In the lab, SiO2 (amorphous) shows a mean surface energy of 0.27 J/m² (surface enthalpy). r²SCAN predicts that SiO2(211) surface in I-43m, cubic (remark: may be polar) has a specific surface energy of 1.53 J/m2. r²SCAN+rVV10 predicts that K4Pd2TeSe2S(010) surface in Pmm2, orthorhombic has a specific surface energy of 0.75 J/m2.